Relaxed structures from a DFT study of Zn on Al's site at the As core of the 30° Shockley partial in AlAs (F-43m)

They can include metastable forms and reference structures, such as a clean host or a free molecule. Learned potentials proposed many of the starting structures, and made any amorphous part.

The defect in the dipole's cell (Al287As288Zn, charge -2, net moment 1 μB), relaxed in r2SCAN:
576
Lattice="21.4726 -19.6914 0.9582 20.3661 19.6914 -0.876 0 0 16.0645" pbc="T T T"
As 12.516 9.41 -0.378
Al 14.842 10.221 -0.258
Al 28.775 10.25 -0.305
As 17.213 6.132 -0.207
As 24.188 6.136 -0.169
Al 19.531 6.946 -0.171
Al 26.495 6.959 -0.22
As 19.514 9.406 -0.185
As 26.47 9.41 -0.226
Al 21.833 10.226 -0.177
As 14.873 12.692 -0.233
Al 17.205 13.504 -0.155
Al 24.158 13.509 -0.167
As 21.951 2.856 -0.09
Al 24.252 3.681 -0.109
As 21.84 12.683 -0.141
As 17.261 15.966 -0.069
As 24.184 15.962 -0.088
Al 15.205 0.401 0.014
Al 22.086 0.401 0.034
Al 19.595 16.802 -0.04
Al 26.901 -2.87 0.235
Al 13.012 -2.908 0.26
As 29.34 -6.958 0.387
As 31.69 -3.607 0.383
Al 10.756 -6.298 0.465
Al 31.668 -6.1 0.479
As 10.78 -3.897 0.469
As 8.409 -7.007 0.604
Al 6.129 -2.883 0.735
Al 34.045 -2.825 0.822
As 6.175 -0.429 0.936
Al 3.932 0.43 0.987
As 41.211 -0.425 1.062
Al 38.93 0.414 1.117
As 34.199 -0.374 1.205
As 4.229 2.879 1.22
Al 6.623 3.63 1.265
As 6.666 6.114 1.38
Al 34.542 3.759 1.482
As 34.588 6.202 1.524
Al 9.021 6.913 1.523
As 32.235 3.022 1.643
Al 11.343 10.249 1.604
As 11.453 2.79 1.654
As 13.701 6.119 1.697
Al 29.953 7.014 1.665
As 29.944 9.451 1.681
As 9.61 -0.625 1.772
Al 13.739 3.642 1.791
Al 27.715 3.691 1.846
As 20.711 6.134 1.844
As 27.663 6.146 1.78
Al 16.02 6.939 1.785
Al 23.023 6.953 1.839
As 16.02 9.407 1.762
As 22.998 9.409 1.827
Al 18.344 10.222 1.82
Al 25.312 10.232 1.79
As 25.311 12.682 1.823
As 30.081 -0.432 1.945
As 18.466 2.861 1.888
As 25.419 2.859 1.904
Al 20.773 3.676 1.905
As 18.362 12.685 1.854
Al 20.687 13.508 1.875
Al 23.053 16.806 1.939
Al 11.811 0.397 2.022
Al 18.626 0.407 2.038
Al 25.556 0.403 2.025
As 20.729 15.967 1.957
As 16.344 -0.422 2.057
As 23.259 -0.424 2.054
As 18.74 -16.817 2.205
Al 21.064 -15.986 2.172
As 21.14 -13.526 2.247
As 21.084 -3.694 2.186
Al 16.448 -2.874 2.194
Al 23.396 -2.879 2.19
Al 16.533 -12.685 2.31
Al 23.472 -12.711 2.258
As 16.535 -10.234 2.338
As 23.492 -10.248 2.284
Al 18.85 -9.42 2.288
Al 25.826 -9.444 2.332
As 18.827 -6.965 2.273
As 25.813 -6.977 2.301
Al 14.195 -6.168 2.335
Al 21.142 -6.151 2.254
As 14.162 -3.72 2.274
As 28.095 -3.695 2.279
Al 30.415 -2.842 2.318
Al 32.212 0.67 2.302
Al 28.14 -6.158 2.371
Al 9.6 -3.008 2.422
As 30.492 -10.284 2.472
Al 11.909 -9.471 2.455
As 11.909 -7.045 2.47
As 32.838 -6.953 2.516
Al 7.258 -6.182 2.63
Al 35.18 -6.168 2.724
As 7.27 -3.742 2.699
As 35.235 -3.701 2.81
Al 37.591 -2.891 2.909
Al 7.555 0.342 2.887
As 2.771 -0.423 2.962
Al 0.505 0.421 3.019
As 37.802 -0.434 3.117
Al 35.511 0.375 3.203
As 7.839 2.791 3.28
As 35.659 2.854 3.443
Al 10.229 3.551 3.593
As 10.182 6.057 3.575
Al 33.433 7.02 3.551
As 12.512 9.407 3.637
Al 31.14 3.836 3.686
As 31.106 6.265 3.672
Al 12.505 6.918 3.681
Al 28.783 10.256 3.707
As 14.973 2.855 3.829
As 28.89 2.863 3.839
As 17.217 6.136 3.808
As 24.193 6.137 3.846
Al 19.535 6.949 3.845
Al 26.501 6.967 3.792
As 19.518 9.409 3.83
As 26.475 9.418 3.788
Al 14.843 10.222 3.759
Al 21.837 10.23 3.838
As 14.869 12.694 3.786
Al 24.166 13.518 3.844
As 21.949 2.857 3.927
Al 17.28 3.674 3.881
Al 24.252 3.68 3.905
As 21.847 12.688 3.872
Al 17.204 13.505 3.866
As 24.205 15.971 3.915
Al 15.152 0.401 4.037
Al 22.086 0.402 4.05
Al 28.992 0.387 3.991
As 17.259 15.968 3.959
Al 19.597 16.802 3.984
As 12.882 -0.445 4.093
As 19.786 -0.416 4.067
As 26.697 -0.423 4.062
As 22.205 -16.811 4.171
Al 17.598 -15.992 4.23
Al 24.551 -15.989 4.184
As 17.603 -3.69 4.217
As 24.579 -3.7 4.219
Al 19.907 -2.871 4.183
As 17.671 -13.53 4.301
As 24.628 -13.525 4.266
Al 19.99 -12.707 4.265
Al 26.98 -12.74 4.329
As 20.006 -10.246 4.292
Al 22.329 -9.432 4.29
As 15.351 -6.964 4.347
As 22.312 -6.971 4.269
Al 24.635 -6.16 4.294
Al 17.659 -6.143 4.28
Al 12.983 -2.892 4.268
Al 26.896 -2.874 4.255
As 27 -10.261 4.35
Al 15.375 -9.413 4.355
As 29.343 -6.954 4.403
As 31.702 -3.596 4.389
As 13.065 -10.232 4.462
Al 29.334 -9.439 4.452
Al 10.735 -6.2 4.465
Al 31.672 -6.093 4.49
As 10.717 -3.772 4.452
As 8.414 -6.996 4.615
Al 6.155 -2.862 4.738
Al 34.079 -2.861 4.823
As 6.243 -0.406 4.861
Al 3.978 0.422 4.949
Al 32.276 0.67 4.9
As 41.212 -0.425 5.11
As 34.41 -0.447 5.244
Al 38.924 0.41 5.164
As 4.252 2.875 5.216
Al 6.644 3.624 5.283
As 6.668 6.109 5.383
Al 34.568 3.765 5.47
As 34.598 6.208 5.53
Al 9.015 6.903 5.552
Al 11.345 10.246 5.622
As 11.437 2.804 5.691
As 32.282 2.999 5.662
As 13.704 6.126 5.72
Al 29.953 7.033 5.698
As 29.941 9.473 5.709
As 9.463 -0.554 5.752
Al 13.748 3.654 5.801
Al 27.715 3.698 5.828
As 27.664 6.156 5.795
Al 16.029 6.941 5.802
As 16.023 9.408 5.777
As 22.999 9.411 5.843
Al 18.349 10.223 5.835
Al 25.313 10.236 5.805
As 25.31 12.687 5.838
As 18.465 2.86 5.911
As 25.42 2.863 5.918
Al 20.774 3.676 5.924
As 20.71 6.134 5.861
Al 23.023 6.955 5.852
As 18.372 12.686 5.868
Al 20.698 13.511 5.889
Al 23.084 16.811 5.95
As 30.284 -0.364 5.991
As 20.754 15.971 5.971
As 16.296 -0.414 6.084
As 23.251 -0.423 6.076
Al 11.643 0.356 6.064
Al 18.595 0.405 6.056
Al 25.545 0.406 6.053
As 18.74 -16.818 6.222
Al 21.065 -15.989 6.19
As 21.082 -3.693 6.202
Al 16.42 -2.867 6.214
Al 23.394 -2.879 6.207
As 21.143 -13.527 6.265
Al 16.54 -12.679 6.322
Al 23.474 -12.709 6.275
As 23.497 -10.245 6.3
Al 18.852 -9.417 6.303
Al 25.83 -9.437 6.344
As 18.827 -6.963 6.287
As 25.824 -6.968 6.315
Al 21.142 -6.149 6.269
As 14.124 -3.693 6.299
As 28.124 -3.673 6.291
Al 30.447 -2.803 6.324
As 16.538 -10.229 6.351
Al 14.176 -6.141 6.356
Al 28.152 -6.143 6.385
Al 9.549 -2.852 6.443
As 30.497 -10.295 6.48
Al 11.891 -9.406 6.476
As 11.868 -6.961 6.494
As 32.836 -6.955 6.532
Al 7.254 -6.17 6.639
Al 35.179 -6.174 6.749
As 7.266 -3.736 6.708
As 35.228 -3.706 6.847
Al 37.582 -2.887 6.935
Al 7.55 0.374 6.876
As 2.861 -0.417 6.972
Al 0.576 0.415 7.032
As 37.765 -0.425 7.17
Al 35.484 0.446 7.261
As 7.81 2.821 7.318
As 35.666 2.898 7.463
Al 10.188 3.576 7.627
As 10.178 6.072 7.604
Al 33.433 7.017 7.551
Al 31.121 3.768 7.668
As 31.12 6.214 7.68
Al 12.507 6.92 7.708
As 12.513 9.407 7.655
Al 28.778 10.281 7.725
As 14.95 2.854 7.847
As 28.859 2.892 7.85
As 17.213 6.133 7.827
Al 26.498 6.971 7.806
As 19.518 9.409 7.847
As 26.475 9.425 7.804
Al 14.847 10.216 7.777
As 14.877 12.685 7.801
Al 29.051 0.448 7.947
As 21.952 2.858 7.943
Al 17.267 3.67 7.898
Al 24.254 3.686 7.918
As 24.191 6.142 7.862
Al 19.533 6.948 7.862
Al 21.838 10.232 7.855
As 21.852 12.692 7.89
Al 17.211 13.501 7.879
Al 24.173 13.523 7.863
As 24.218 15.979 7.94
As 17.275 15.963 7.966
Al 19.614 16.8 7.994
As 12.786 -0.421 8.143
As 19.777 -0.419 8.072
As 26.755 -0.412 8.06
Al 15.085 0.4 8.073
Al 22.074 0.402 8.062
As 22.227 -16.813 8.179
Al 17.615 -15.982 8.249
Al 24.573 -15.995 8.19
As 17.595 -3.692 8.225
As 24.59 -3.693 8.231
Al 19.9 -2.873 8.195
As 17.677 -13.522 8.316
As 24.635 -13.53 8.279
Al 19.996 -12.702 8.281
Al 26.982 -12.736 8.34
As 20.011 -10.242 8.306
Al 22.333 -9.427 8.305
As 22.317 -6.966 8.282
Al 24.641 -6.156 8.307
Al 17.654 -6.145 8.291
Al 12.938 -2.866 8.302
Al 26.91 -2.868 8.261
As 27 -10.259 8.361
Al 15.372 -9.414 8.365
As 15.345 -6.965 8.353
As 29.342 -6.961 8.417
As 31.687 -3.605 8.409
As 13.058 -10.229 8.459
Al 29.337 -9.448 8.467
Al 10.697 -6.103 8.506
Al 31.67 -6.102 8.509
As 10.637 -3.65 8.512
As 8.402 -6.971 8.636
Al 6.178 -2.874 8.759
Al 34.045 -2.86 8.847
As 6.359 -0.418 8.896
Al 4.066 0.414 8.981
As 41.255 -0.428 9.107
As 34.251 -0.399 9.231
Al 38.972 0.413 9.16
As 4.255 2.875 9.236
Al 6.624 3.667 9.313
As 6.662 6.14 9.403
Al 34.576 3.77 9.501
As 34.593 6.21 9.54
Al 9.014 6.911 9.59
Al 11.347 10.245 9.643
As 11.4 2.791 9.701
As 32.256 3.045 9.696
As 13.695 6.114 9.745
Al 29.951 7.03 9.69
As 29.94 9.47 9.711
Al 13.725 3.637 9.824
As 27.662 6.158 9.809
Al 16.022 6.934 9.823
As 16.019 9.403 9.798
Al 25.312 10.239 9.822
As 18.462 2.858 9.922
As 25.417 2.863 9.932
Al 20.77 3.676 9.936
Al 27.707 3.703 9.864
As 20.708 6.134 9.877
Al 23.021 6.956 9.869
As 22.998 9.412 9.859
Al 18.346 10.221 9.853
As 18.369 12.685 9.888
As 25.312 12.69 9.86
Al 20.696 13.511 9.907
As 30.119 -0.424 10.033
Al 25.559 0.408 10.045
As 20.752 15.971 9.991
Al 23.083 16.813 9.97
As 16.3 -0.42 10.081
As 23.263 -0.423 10.074
Al 18.594 0.403 10.059
Al 32.261 0.675 10.145
As 18.758 -16.817 10.234
Al 21.081 -15.989 10.199
As 21.086 -3.693 10.211
Al 16.415 -2.872 10.223
Al 23.398 -2.879 10.217
Al 11.596 0.353 10.176
As 21.149 -13.527 10.278
Al 16.541 -12.681 10.336
Al 23.479 -12.711 10.289
As 23.497 -10.247 10.315
Al 18.853 -9.418 10.316
As 18.829 -6.964 10.296
As 25.818 -6.974 10.33
Al 21.144 -6.15 10.282
As 14.12 -3.702 10.301
As 28.105 -3.688 10.309
As 16.538 -10.231 10.36
Al 25.83 -9.442 10.36
Al 28.146 -6.156 10.4
Al 14.175 -6.147 10.364
Al 30.434 -2.86 10.361
As 30.497 -10.289 10.501
Al 11.889 -9.408 10.473
As 11.866 -6.963 10.484
As 32.84 -6.957 10.548
Al 9.563 -2.845 10.631
Al 7.257 -6.165 10.67
As 7.271 -3.729 10.75
Al 35.184 -6.178 10.758
As 35.24 -3.709 10.841
Al 37.599 -2.899 10.939
As 2.871 -0.414 10.979
Al 0.578 0.414 11.046
Al 7.49 0.41 10.968
As 37.812 -0.44 11.146
Al 35.539 0.401 11.218
As 9.644 -0.529 11.266
As 7.772 2.856 11.336
As 35.679 2.867 11.469
As 10.17 6.059 11.63
Al 33.435 7.019 11.563
Al 10.176 3.55 11.668
Al 31.106 3.85 11.712
As 31.103 6.272 11.697
Al 12.495 6.911 11.733
As 12.51 9.402 11.675
Al 28.779 10.257 11.741
As 17.211 6.13 11.845
Al 26.495 6.97 11.822
As 26.471 9.42 11.82
Al 14.841 10.217 11.796
As 14.87 12.692 11.821
As 14.958 2.842 11.859
As 28.866 2.88 11.869
Al 17.266 3.668 11.91
Al 24.246 3.683 11.933
As 24.19 6.138 11.876
Al 19.53 6.946 11.879
As 19.516 9.406 11.863
Al 21.835 10.228 11.871
As 21.846 12.687 11.907
Al 17.205 13.502 11.898
Al 24.165 13.517 11.882
Al 28.961 0.415 12.032
As 21.947 2.857 11.955
As 17.263 15.967 11.99
As 24.203 15.972 11.964
Al 19.602 16.802 12.011
As 19.79 -0.42 12.072
As 26.685 -0.426 12.088
Al 15.161 0.389 12.102
Al 22.084 0.401 12.064
As 22.219 -16.814 12.198
Al 24.561 -15.995 12.207
As 17.604 -3.696 12.229
As 24.581 -3.701 12.248
Al 19.906 -2.874 12.204
As 12.894 -0.45 12.178
Al 17.623 -15.986 12.259
As 17.676 -13.526 12.329
As 24.634 -13.529 12.295
Al 19.997 -12.706 12.294
As 20.009 -10.245 12.321
Al 22.332 -9.431 12.321
As 22.313 -6.971 12.298
Al 24.637 -6.162 12.325
Al 17.66 -6.148 12.301
Al 12.978 -2.891 12.331
Al 26.899 -2.878 12.286
Al 26.98 -12.729 12.371
As 26.998 -10.253 12.381
Al 15.377 -9.418 12.376
As 15.353 -6.972 12.358
As 29.341 -6.955 12.433
As 31.698 -3.613 12.429
As 13.064 -10.235 12.455
Al 29.335 -9.44 12.486
Al 10.733 -6.201 12.545
Al 31.673 -6.11 12.526
As 10.708 -3.777 12.581
As 8.41 -6.997 12.655
Al 6.156 -2.872 12.783
Al 34.068 -2.882 12.845
As 6.273 -0.416 12.951
Al 4.004 0.421 13.027
As 41.223 -0.423 13.118
Al 32.228 0.677 13.114
As 34.366 -0.438 13.218
Al 38.931 0.413 13.189
As 4.226 2.879 13.255
Al 6.597 3.661 13.353
As 6.663 6.139 13.426
Al 34.582 3.766 13.496
As 34.593 6.205 13.55
Al 9.021 6.917 13.623
As 11.382 2.76 13.718
As 32.271 3.025 13.678
Al 29.944 7.026 13.729
As 29.941 9.46 13.736
Al 11.343 10.248 13.66
Al 13.692 3.605 13.823
As 13.684 6.093 13.762
As 27.655 6.156 13.825
Al 16.007 6.923 13.837
As 16.015 9.395 13.812
Al 25.308 10.226 13.84
As 18.468 2.86 13.937
As 25.406 2.86 13.947
Al 27.694 3.704 13.869
As 20.71 6.133 13.893
Al 23.022 6.951 13.885
As 22.994 9.406 13.876
Al 18.341 10.215 13.868
As 18.365 12.678 13.902
As 25.302 12.674 13.876
Al 20.689 13.506 13.922
As 30.228 -0.386 14.023
Al 20.774 3.676 13.954
As 20.738 15.965 14.005
Al 23.063 16.809 13.988
As 16.373 -0.428 14.098
As 23.236 -0.428 14.096
Al 11.601 0.346 14.145
Al 18.645 0.407 14.078
Al 25.523 0.405 14.078
Al 21.073 -15.989 14.22
As 21.08 -3.696 14.227
Al 16.45 -2.88 14.24
Al 23.392 -2.882 14.235
As 18.746 -16.817 14.257
As 21.144 -13.527 14.296
Al 23.477 -12.712 14.307
As 23.496 -10.247 14.332
Al 18.851 -9.42 14.332
As 18.826 -6.966 14.312
As 25.821 -6.97 14.349
Al 21.141 -6.152 14.298
As 14.166 -3.729 14.317
As 28.117 -3.675 14.326
Al 16.539 -12.683 14.351
As 16.536 -10.234 14.376
Al 25.831 -9.44 14.382
Al 14.199 -6.173 14.382
Al 28.15 -6.148 14.42
Al 30.447 -2.833 14.371
As 30.493 -10.282 14.512
Al 11.909 -9.474 14.492
As 11.913 -7.051 14.5
As 32.837 -6.955 14.567
Al 9.563 -3.007 14.643
Al 7.248 -6.198 14.681
Al 35.176 -6.165 14.78
As 7.242 -3.762 14.765
As 35.219 -3.691 14.878
Al 37.576 -2.884 14.961
As 2.817 -0.42 15.005
Al 7.336 0.434 15.031
Al 0.542 0.418 15.058
As 37.726 -0.418 15.175
As 9.53 -0.614 15.253
Al 35.434 0.451 15.307
As 7.771 2.833 15.331
As 35.651 2.902 15.5
As 10.172 6.063 15.634
Al 33.436 6.99 15.59
Zn 10.169 3.571 15.66
Al 31.102 3.767 15.72
As 31.113 6.209 15.704
Al 12.47 6.919 15.735
As 14.957 2.848 15.868
As 28.842 2.887 15.875
Al 17.266 3.67 15.922
Al 29.002 0.443 15.995
As 12.957 -0.461 16.106
As 19.796 -0.42 16.11
As 26.715 -0.417 16.08
As 22.212 -16.812 16.22
Al 24.556 -15.993 16.233
Al 19.913 -2.875 16.228
Al 17.606 -15.982 16.281
As 17.669 -13.522 16.349
As 24.63 -13.528 16.315
Al 19.991 -12.704 16.312
As 20.006 -10.243 16.339
Al 22.33 -9.43 16.337
As 22.312 -6.969 16.315
Al 17.664 -6.152 16.325
Al 24.636 -6.159 16.342
As 17.614 -3.7 16.257
As 24.581 -3.697 16.263
Al 26.981 -12.738 16.388
As 26.999 -10.26 16.402
Al 15.376 -9.43 16.399
As 15.36 -6.982 16.387
As 13.069 -10.264 16.49
Al 29.336 -9.444 16.502
